{"compound": "Rb2AgRhCl6", "space_group": "Fm-3m", "system": "(110) surface, 14.0 Å film", "method": "vdW-DF", "ionization potential (IP) [eV]": 5.80}
{"compound": "Pd9Ag2Sn", "space_group": "P4/mmm", "system": "neutral He interstitial, 24-atom cell", "method": "r2SCAN-L", "near-Fermi-level density of states (DOS, window half-width ≈ 0.4 eV) [states/eV per atom]": 0.814}